L10 PtZn (at 12 GPa) was studied in PBE, where its density of states within about 0.2 eV of the Fermi level equals 0.209 states/eV per atom and its mean Fermi velocity equals 11.84 10⁵ m/s.

trigonal Pb<sub>3</sub>Si (P3m1) was studied in LAK, where its density of states within about 0.2 eV of the Fermi level equals 0.345 states/eV per atom.

trigonal SnSi<sub>2</sub>CGe<sub>2</sub> (P3m1) (at 2 GPa) was studied in rev-vdW-DF2, where its density of states within about 0.2 eV of the Fermi level equals 0.275 states/eV per atom.

Within PW91, cubic LaPt<sub>4</sub>In (F-43m) (ε<sub>biax</sub> = -1% in the (001) plane) is found to have a density of states within about 0.2 eV of the Fermi level of 0.455 states/eV per atom.

tetragonal barium iron tantalate (P4/mmm) (ε<sub>biax</sub> = -1.5% in the (001) plane) was studied in PBE (remark: not the ground state), where its density of states within about 0.2 eV of the Fermi level equals 0.230 states/eV per atom, its spin polarisation near the Fermi level equals -53.82 %, its largest spin moment on one atom equals 3.409 μB and its mean in-plane stress, positive in tension equals -4.544 GPa.

trigonal platinum diselenide (P-3m1) (lattice parameters set to PtS<sub>2</sub> values) was studied in PBE+D3(BJ), where its density of states within about 0.2 eV of the Fermi level equals 0.279 states/eV per atom, its shear modulus (Hill average) equals 62.25 GPa, its Young's modulus (Hill average) equals 163.6 GPa, its elastic constant C11 equals 267.7 GPa, its elastic constant C12 equals 119.4 GPa and its elastic constant C13 equals 112.4 GPa.

hexagonal NbMoSe<sub>2</sub>Te<sub>2</sub> (P-6m2) was studied in LDA (remark: doubtful: the average over energy may be far from the value at the Fermi level itself, and can even change the other way), where its density of states within about 0.2 eV of the Fermi level equals 0.804 states/eV per atom.

rock-salt hafnium monoboride was studied in PBEsol, where its density of states within about 0.2 eV of the Fermi level equals 0.538 states/eV per atom and its mean Fermi velocity equals 6.875 10⁵ m/s.

Within PBE, rhombohedral Ga<sub>3</sub>Al<sub>2</sub>N<sub>2</sub>As<sub>3</sub> (R3m) (uniaxial strain ε = -2.25% along [0001]) is found to have a density of states within about 0.2 eV of the Fermi level of 0.080 states/eV per atom, an energy relative to the unstrained cell of 4.819 meV/atom and a uniaxial stress, positive in tension of -3.711 GPa.

Within PBEsol, hR3-calcium disilicide (ε<sub>biax</sub> = +1.2% in the (0001) plane) is found to have a density of states within about 0.2 eV of the Fermi level of 0.255 states/eV per atom, a mean Fermi velocity of 4.125 10⁵ m/s, an energy relative to the unstrained cell of 3.136 meV/atom and a mean in-plane stress, positive in tension of 1.874 GPa.

Within LDA (VWN), hexagonal WReS<sub>2</sub>Te<sub>2</sub> (P-6m2) is found to have a density of states within about 0.2 eV of the Fermi level of 0.329 states/eV per atom.

Within rev-vdW-DF2, orthorhombic ScBN<sub>2</sub> (Cmm2) (lattice parameters set to AlBN<sub>2</sub> values) is found to have a density of states within about 0.2 eV of the Fermi level of 0.204 states/eV per atom and a mean Fermi velocity of 5.153 10⁵ m/s.

Within PBE, tetragonal NiCuAl (I-4m2) is found to have a density of states within about 0.2 eV of the Fermi level of 0.554 states/eV per atom and a mean Fermi velocity of 6.956 10⁵ m/s.

rhombohedral Al<sub>2</sub>PBr (R-3m) (at 2 GPa) was studied in PBE, where its density of states within about 0.2 eV of the Fermi level equals 0.431 states/eV per atom.

tetragonal La<sub>2</sub>RuAlO<sub>6</sub> (P4/mmm) was studied in LAK, where its density of states within about 0.2 eV of the Fermi level equals 0.160 states/eV per atom and its spin polarisation near the Fermi level equals -96.59 %.

tetragonal ordered Si<sub>1.5</sub>Ge<sub>0.5</sub>C (I-4m2) was studied in revPBE, where its density of states within about 0.2 eV of the Fermi level equals 0.070 states/eV per atom.